First-principles data

non-crystalline Si3N4 with 4.3 surface NH2 and 4.3 surface NH per square nanometer, reaction [C11H19O2]* + Ru(tmm)(CO)3 → [C11H19O2]Ru(tmm)(CO)2* + CO (Ru(tmm)(CO)3 = tricarbonyl(trimethylenemethane)ruthenium) at a full inhibitor layer of 2,2,6,6-tetramethyl-3,5-heptanedione (enol) (bound by Hthd + NH2* → C11H19O2* + NH3; 1.7 per nm²), at a gas pressure of 10 Pa, in a 1.16 nm² simulation cell
functional: transition-state theory on HSE06-D3(BJ)//r2SCAN+rVV10
remark: not checked against measurements; an unconfirmed saddle; its edge-sharing tetrahedra may be unusually reactive; one patch of a glass that a learned potential made; the slab has a lower form; with estimated vibrations
common logarithm of the net per-site reaction rate in s⁻¹ at 150 °C, competition from other reactions ignored: -25.9
common logarithm of the net per-site reaction rate in s⁻¹ at 250 °C, competition from other reactions ignored: -21.0
common logarithm of the net per-site reaction rate in s⁻¹ at 350 °C, competition from other reactions ignored: -17.6

bare Cu(111), reaction Ru(tmm)(CO)3 → Ru(tmm)(CO)2* + CO* (Ru(tmm)(CO)3 = tricarbonyl(trimethylenemethane)ruthenium) at a full inhibitor layer of pivalic acid (bound by tBuCOOH → C5H9O2* + ½ H2; 3.4 per nm²), 1.48 nm² cell, gas at 10 Pa
functional: transition-state theory on optB88-vdW//r2SCAN+rVV10
remark: not checked against measurements; an unconfirmed saddle; the inhibitors move aside, over an unknown barrier; the product can fall back, so it assumes a further step that takes 1 s; with estimated vibrations
common logarithm of the net per-site reaction rate in s⁻¹ at 150 °C, competition from other reactions ignored: -27.8
common logarithm of the net per-site reaction rate in s⁻¹ at 250 °C, competition from other reactions ignored: -24.4
common logarithm of the net per-site reaction rate in s⁻¹ at 350 °C, competition from other reactions ignored: -22.6

hydroxylated monoclinic ZrO2(-111), with 4.5 bridging OH per nm², reaction [C5H13O2Si]* + Ru(tmm)(CO)3 → [C5H13O2Si]Ru(tmm)(CO)2* + CO (Ru(tmm)(CO)3 = tricarbonyl(trimethylenemethane)ruthenium) at a full inhibitor layer of trimethoxy(propyl)silane (bound by Si(nPr)(OMe)3 + H* → SiC5H13O2* + CH4O; 2.3 per nm²), less one molecule per cell,, 1.33 nm² cell, gas at 10 Pa
functional: transition-state theory on rev-vdW-DF2//r2SCAN+rVV10
remark: not checked against measurements; from a constrained structure, not a true saddle; the final products' energy is unknown; with estimated vibrations
common logarithm of the net per-site reaction rate in s⁻¹ at 150 °C, competition from other reactions ignored: -33.6
common logarithm of the net per-site reaction rate in s⁻¹ at 250 °C, competition from other reactions ignored: -27.2
common logarithm of the net per-site reaction rate in s⁻¹ at 350 °C, competition from other reactions ignored: -22.8

methylated amorphous SiO2 (a model of SiOCH), with 2.8 Si-CH3 and 1.4 OH per nm², reaction O-[C3H9Si]* + TiBr4 → O-TiBr3* + [C3H9Si]Br at a full inhibitor layer of (dimethylamino)trimethylsilane (bound by SiMe3(NMe2) + H* → SiC3H9* + C2H7N; 0.7 per nm²), 1.45 nm² cell, gas at 10 Pa
functional: transition-state theory on HSE06-D3(BJ)//r2SCAN+rVV10
remark: not checked against measurements; one patch of a glass that a learned potential made; the slab may have a lower form; with estimated vibrations
common logarithm of the net per-site reaction rate in s⁻¹ at 250 °C, competition from other reactions ignored: -11.9
common logarithm of the net per-site reaction rate in s⁻¹ at 400 °C, competition from other reactions ignored: -9.3
common logarithm of the net per-site reaction rate in s⁻¹ at 550 °C, competition from other reactions ignored: -7.5

clean Ru(0001) surface, reaction HfCp(NMe2)3 → Hf(C5H5)(NMe2)2* + NMe2* (HfCp(NMe2)3 = (cyclopentadienyl)tris(dimethylamido)hafnium) at a full inhibitor layer of C6H6 (bound by C6H6 → C6H6*; 2.5 per nm²), at a gas pressure of 10 Pa, in a 1.57 nm² simulation cell
functional: transition-state theory on rev-vdW-DF2//r2SCAN+rVV10
remark: not checked against measurements; includes a rearrangement of the surface; the inhibitors move aside, over an unknown barrier; the product can fall back, so it assumes a further step that takes 1 s; with estimated vibrations
common logarithm of the net per-site reaction rate in s⁻¹ at 150 °C, competition from other reactions ignored: -39.5
common logarithm of the net per-site reaction rate in s⁻¹ at 250 °C, competition from other reactions ignored: -35.9
common logarithm of the net per-site reaction rate in s⁻¹ at 350 °C, competition from other reactions ignored: -33.4

bare C54-TiSi2(001) slab, reaction Hacac → C5H7O2* + H* (by C-H scission, with further changes of bonds; Hacac = acetylacetone (enol)), at a gas pressure of 10 Pa, in a 1.57 nm² simulation cell
functional: transition-state theory on rev-vdW-DF2//r2SCAN+rVV10
remark: this method missed its lab check on sticking probabilities; assumes that the H is carried off; other bonds change too; the slab has a lower form; with estimated vibrations
common logarithm of the net per-site reaction rate in s⁻¹ at 150 °C, competition from other reactions ignored: -3.3
common logarithm of the net per-site reaction rate in s⁻¹ at 250 °C, competition from other reactions ignored: -0.4
common logarithm of the net per-site reaction rate in s⁻¹ at 350 °C, competition from other reactions ignored: 1.5
common logarithm of the net per-site reaction rate in s⁻¹ at 450 °C, competition from other reactions ignored: 2.9

TiN (100), bare, reaction RuCp2 → C10H9Ru* + H* (by C-H scission, with the H going to the surface's N; RuCp2 = bis(cyclopentadienyl)ruthenium) at a full inhibitor layer of ethanol (bound by EtOH → C2H5O* + ½ H2; 6.7 per nm²), less one molecule per cell,, at a gas pressure of 10 Pa, in a 1.78 nm² simulation cell
functional: transition-state theory on rev-vdW-DF2//r2SCAN+rVV10
remark: not checked against measurements; a lower path may exist; its electronic state is in doubt; the product can fall back, so it assumes a further step that takes 1 s; with estimated vibrations
common logarithm of the net per-site reaction rate in s⁻¹ at 150 °C, competition from other reactions ignored: -33.5
common logarithm of the net per-site reaction rate in s⁻¹ at 250 °C, competition from other reactions ignored: -29.5
common logarithm of the net per-site reaction rate in s⁻¹ at 350 °C, competition from other reactions ignored: -26.7

clean W(110) surface, reaction Hf(NMe2)4 → C8H23HfN4* + H* (by C-H scission; Hf(NMe2)4 = tetrakis(dimethylamido)hafnium) at a full inhibitor layer of N,N-dimethylaniline (bound by PhNMe2 → C8H10N* + ½ H2; 2.0 per nm²), less one molecule per cell,, at a gas pressure of 10 Pa, in a 1.48 nm² simulation cell
functional: transition-state theory on rev-vdW-DF2//r2SCAN+rVV10
remark: not checked against measurements; assumes that the H is carried off; with estimated vibrations
common logarithm of the net per-site reaction rate in s⁻¹ at 150 °C, competition from other reactions ignored: -1.3
common logarithm of the net per-site reaction rate in s⁻¹ at 250 °C, competition from other reactions ignored: -2.4
common logarithm of the net per-site reaction rate in s⁻¹ at 350 °C, competition from other reactions ignored: -3.0